Calculated properties

La2MgO2Se2 [P-4m2]
functional: r²SCAN
rigidity modulus: 38 GPa
elastic modulus: 95 GPa

tetragonal GaZn₂CuSe₄ [I4̄, No. 82]
functional: HSE
theoretical band-gap energy: 1.64 eV

Ti2MoPd [P4/mmm], (102) surface
functional: r²SCAN+rVV10
E_surf: 2.50 J m⁻²

monoclinic MnBi₇Sb₂₄Se₄₈ [Cm, No. 8]
functional: HSE
theoretical band-gap energy: 0.00 eV

dolomite-type SrSnB₂O₆(011̄2) surface
functional: r²SCAN
E_surf: 0.88 J m⁻²

antiperovskite AlSc₃C
functional: GGA-PBEsol
net magnetic moment μ: 0.00 μB per atom

Ca2FeMoO6 [P21/c]
functional: HSE
theoretical E_g^dir: 0.86 eV
mass per unit volume: 4.76 g/cm^3
E_compound − E_competing phases: 21 meV per atom

triclinic SnZr₃O₈ [P1̄, No. 2]
functional: HSE
theoretical E_g^dir: 4.92 eV
theoretical SOC-corrected band gap: 4.89 eV

orthorhombic Al₂BeO₄ [Pnma, No. 62]
functional: r²SCAN+U
rigidity modulus: 163 GPa
elastic modulus: 398 GPa
experiment: shear modulus 160 GPa (chrysoberyl, single crystal, 298 K, isotropic average), Young's modulus 451 GPa (alexandrite)

monoclinic Rh₂Ac₅O₁₂ [C2/m, No. 12]
functional: r²SCAN
remark: the magnetic order is undecided
highest magnetic moment on any atom: 0.70 μ_B
volume magnetization μ_0M: 0.11 T
ferromagnetic stabilization energy relative to the lowest competing magnetic order: -4 meV per magnetic atom

trigonal AlMn₈NbHf₂(112̄2) surface [P3m1, No. 156]
functional: r²SCAN
E_surf: 2.04 J m⁻²

orthorhombic In₂ZnGeN₄(010) surface [Pmn2₁, No. 31]
functional: r²SCAN+rVV10
E_surf: 1.80 J m⁻²